{"compound": "rhodium", "space_group": "Fm-3m", "system": "Mn solute atom at the (111) surface, unreconstructed, with the B step (close-packed, with a triangular microfacet), on the vicinal (332) surface with terraces 12.3 Å wide, one Mn per 8.0 Å of step, with Mn in place of a step-edge Rh atom", "method": "LDA on rescaled PBEsol geometries", "magnetic moment of Mn [μB]": 3.4}
{"compound": "cobalt", "space_group": "Fm-3m", "system": "Mn_Co + O_i defect complex, 108-site supercell, 3.09 Å apart, sharing 3 host neighbours, O beside 6 Co, parallel moments", "method": "DFT-r2SCAN", "magnetic moment of Mn [μB]": 3.48, "magnetic moment of O [μB]": 0.18}
{"compound": "Ru", "space_group": "P63/mmc", "system": "solute Mn on the (0001) surface, unreconstructed, with the A step (close-packed, with a square microfacet), on the vicinal (01-19) surface with terraces 10.5 Å wide on average, between A and B steps in turn, one Mn per 8.1 Å of step, with Mn as an adatom on the terrace, in an hcp hollow", "method": "DFT-PBEsol", "magnetic moment of Mn [μB]": 3.7}